[r2SCAN] ScTiCo2 [P4/mmm]: resistivity × MFP, worst axis = 12.2 ×10⁻¹⁶ Ω m², current spin polarisation P = 70 %
[r2SCAN] Sr₂Au intermetallic [Pnnm]: resistivity × MFP, worst axis = 35.6 ×10⁻¹⁶ Ω m²
[r2SCAN] Ti₅NbMn₄ intermetallic [P4/mmm]: resistivity × MFP, worst axis = 82.6 ×10⁻¹⁶ Ω m²
[r2SCAN] YMgIn intermetallic [P6₃/mmc]: resistivity × MFP, worst axis = 45.7 ×10⁻¹⁶ Ω m²